First-principles data

When ScMnRh2 (Fm-3m) is calculated with r2SCAN (remark: without LO-TO splitting), the highest zone-center phonon frequency is 243 cm-1.
We ran r2SCAN+rVV10 on Ra substituting for Fr in FrScSe2 (P63/mmc) (1 in 8) (remark: doubtful) and found that its substitution energy is -0.20 eV.
We ran PBEsol on a (100)-oriented surface of PdAgO₂ (C2/m) (11.5 Å thin film) and found that its surface energy is 1.02 J/m2.
We ran PBEsol on IrCo (I41/amd) and found that its density of states within about 0.4 eV of the Fermi level is 1.273 states/eV per atom, its spin polarisation near the Fermi level is -14.38 % and its largest spin moment on one atom is 0.849 μB.